Simulation summary

[r²SCAN+rVV10] free-standing (100) slab of antipolar orthorhombic (Pbca) Hf0.5Zr0.5O2 with 6 cation layers, Miller indices referred to a 10.0 × 5.2 × 5.1 Å cell, alternating Hf and Zr planes, under -3% biaxial strain, clean surfaces (remark: not checked against measurements; it may have no barrier to the lower form; only metastable): magnitude of the cation off-centring relative to the anions, parallel to the surface, at the centre of the film = 0.212 Å, magnitude of the out-of-plane cation–anion polar displacement at the film center = 0.005 Å